At the r2SCAN level, the (221) twin–matrix interface in NiSi (structure type MnP) (remark: a lower structure may exist) shows a minimum Ni-Ni internuclear distance of 2.48 angstrom, a d_min(Ni-Si) of 2.19 angstrom and a minimum Si-Si internuclear distance of 2.30 angstrom.
At the r2SCAN level, the Σ83 (119)[1-10] symmetric tilt grain boundary in fluorite NiSi2 shows a minimum Ni-Ni internuclear distance of 2.36 angstrom, a d_min(Ni-Si) of 2.22 angstrom and a minimum Si-Si internuclear distance of 2.32 angstrom.